First-principles data

We ran r2SCAN meta-GGA on Ca3FeO6 [R-3] and found that its volume is 13.2 Å³ per atom.
When Sr2PtAgSn2 [Pmc21] is calculated with r2SCAN meta-GGA, the volume is 25.7 Å³ per atom.
We ran r2SCAN+U on Na$_{4}$ZnO$_{3}$ [No. 9] (spin-unpolarized) and found that its volume is 14.7 Å³ per atom.
When AcFe$_{2}$H$_{6}$ [No. 191] is calculated with r2SCAN meta-GGA, the volume is 9.4 Å³ per atom.